First-principles data

wurtzite-structure AlN containing 25 at.% magnesium and 12.5 at.% tantalum relative to total cations, film orientation (0001), 0% biaxial strain, Al₃₀Mg₁₂Ta₆N₄₈ simulation cell, one quasi-random structure by r2SCAN+rVV10 → mean Bader charge of Al 2.49 e, mean Bader charge of Ta 2.51 e, mean Bader charge of Mg 1.70 e, mean Bader charge of N -2.30 e
B3-type AlN with cation-site occupancies of 4.17% Ca and 4.17% Hf, fully relaxed Al₄₄Ca₂Hf₂N₄₈ supercell, one special quasi-random structure by r2SCAN+rVV10 → mean Bader charge of Al 2.49 e, mean Bader charge of Hf 2.30 e, mean Bader charge of Ca 1.40 e, mean Bader charge of N -2.44 e